DFT results

OH-terminated amorphous SiO2 (4.1 OH nm⁻²), reaction O-[C4H12NSi]* + Hf(MeCp)2Me2 → O-Hf(MeCp)2Me* + [C4H12NSi]Me (Hf(MeCp)2Me2 = dimethylbis(methylcyclopentadienyl)hafnium) at a full inhibitor layer of bis(dimethylamino)dimethylsilane (bound by SiMe2(NMe2)2 + H* → SiC4H12N* + C2H7N; 2.1 per nm²), lateral cell area 1.45 nm², under 10 Pa of gas / transition-state theory on optB88-vdW//r2SCAN+rVV10 (remark: not checked against measurements; a higher saddle may lie on the way; from a constrained structure, not a true saddle; one patch of a glass that a learned potential made; the slab has a lower form; with estimated vibrations) / log10 of the net rate per site in s⁻¹, ignoring competing reactions (150 °C): -23.7 / log10 of the net rate per site in s⁻¹, ignoring competing reactions (250 °C): -19.7 / log10 of the net rate per site in s⁻¹, ignoring competing reactions (350 °C): -17.0